compound & symmetry & method & remark & electronic DOS in a window of about ±0.2 eV centered on the Fermi energy [states/eV per atom] \\
\hline
monoclinic CdAsTe3 & C2/m & PBE+D3(BJ) & doubtful & 0.223 \\